Calculated properties

r²SCAN on r²SCAN+rVV10 geometries predicts that an O atom (bonded to C) of intact adsorbed CO on clean Rh(111) (surface concentration Γ = 1.01 nm⁻²) has a net Bader charge of the oxygen atom in the ground state of -1.10 e, an O Bader charge (core-hole state, incl. hole charge) of -0.72 e and a Bader electrons gained by the adsorbate upon core-hole creation (overestimates the charge transfer) of 0.85.

DFT-r2SCAN gives F replacing O neighboring Si replacing Hf in HZO in Pc (ferroelectric orthorhombic phase with alternating (001) planes of Hf and Zr, q = +1, at the O site neighboring 2 Hf at 2.04–2.13 Å and 1 Zr at 2.17 Å) a Bader partial charge q on one oxygen atom lying 1.6 Å from the defect center of -1.52 e, a Bader partial charge q on one oxygen atom lying 1.8 Å from the defect center of -1.51 e, a Bader partial charge q on one oxygen atom lying 2.5 Å from the defect center of -1.51 e, a mean QTAIM charge q(O) of 2 atoms 2.6 Å from the centre of the defect of -1.29 e, an O QTAIM charge (single atom, 3.0 Å from the defect centre, lower-valued of 2 site types there) of -1.51 e and a partial charge q from Bader analysis of one O atom 3.0 Å away from the defect center, the higher in signed value of 2 types there of -1.27 e.

r²SCAN on r²SCAN+rVV10 geometries gives an O atom (in a molecule with no bond to the surface; bonded to S; accepting 2 H bonds from O) of intact adsorbed MeSO3H on α-cristobalite SiO2(101) with 4.9 single silanols per nm² (coverage 0.61 per nm²) a net Bader charge of the oxygen atom in the ground state of -1.36 e, an O Bader charge (core-hole state, incl. hole charge) of -0.76 e and a Bader electrons gained by the adsorbate upon core-hole creation (overestimates the charge transfer) of 0.09.

r²SCAN on r²SCAN+rVV10 geometries predicts that an O atom (in C3H9HfNO; bonded to H and Hf, and to Hf of the surface) of the adsorbed product of the step (O)2Hf(NEtMe)2* + H2O → (O)2Hf(NEtMe)(OH)* + HNEtMe (earlier: Hf(NEtMe)4 binds at O-H and loses NEtMe as HNEtMe, then the grafted group loses NEtMe as HNEtMe to another O-H) on hydroxylated monoclinic HfO2(-111) surface (2.3 terminal OH/nm², 2.3 bridging OH/nm²) (surface concentration Γ = 0.76 nm⁻²) (remark: the product may have lower forms) has a net Bader charge of the oxygen atom in the ground state of -1.31 e, an O Bader charge (core-hole state, incl. hole charge) of -0.85 e and a Bader electrons gained by the adsorbate upon core-hole creation (overestimates the charge transfer) of 0.24.

r²SCAN on r²SCAN+rVV10 geometries predicts that an O atom (bonded to C, and to Si of the surface) of intact adsorbed EtCOOH on pristine NiSi(010) in the Pnma setting with b as the smallest lattice parameter (surface concentration Γ = 0.89 nm⁻²) (remark: the thin slab distorts; the surface is metastable, as it has a lower form; at best metastable, as a reacted form is lower; a bond of the surface opens) has a net Bader charge of the oxygen atom in the ground state of -1.37 e, an O Bader charge (core-hole state, incl. hole charge) of -0.82 e and a Bader electrons gained by the adsorbate upon core-hole creation (overestimates the charge transfer) of 0.44.

r²SCAN on r²SCAN+rVV10 geometries predicts that a surface O atom (bonded to Zn, and to Hf of the adsorbate; accepting an H bond from O; 0.5 Å above the adsorbate-free surface's top heavy atom) beside the adsorbed product of the step O-H* + Hf(NMe2)4 → O-Hf(NMe2)3* + HNMe2 on hydroxyl-covered wurtzite-type ZnO(0001) bearing 5.6 bridge-bonded OH groups per square nanometer (surface concentration Γ = 0.92 nm⁻²) (remark: the slab has an unscreened polarization field; the product may have lower forms) has a net Bader charge of the oxygen atom in the ground state of -1.22 e and an O Bader charge (core-hole state, incl. hole charge) of -0.74 e.

r²SCAN on r²SCAN+rVV10 geometries predicts that an O atom (in C2H6AlO3; bonded to C and O; accepting an H bond from O) of the adsorbed product of the step O-AlMe2* + O3 → O-AlMe(OOOMe)* (earlier: AlMe3 monomer binds at O-H and loses Me as CH4) on hydroxylated α-Al2O3(0001), with 15.3 bridging OH per nm² (coverage 0.73 per nm²) (remark: the product may have lower forms) has a net Bader charge of the oxygen atom in the ground state of -0.63 e.

DFT-r2SCAN predicts that an O atom (bonded to 2 Zr at 1.96 to 2.24 Å and 1 Ti at 1.98 Å; 2.0 Å into the monoclinic ZrO2(010) from the electrode's outer plane) in a stack of MIM structure with a monoclinic ZrO2(010) dielectric and TiN(001) electrodes (remark: one small model of the interface; the stack has a lower, rebuilt form; the stack's own moments are left out) has a ground-state net Bader charge on the oxygen atom of -1.27 e and an occupancy gain of the atom carrying the core hole (states within about ±1 eV of EF) of -0.01.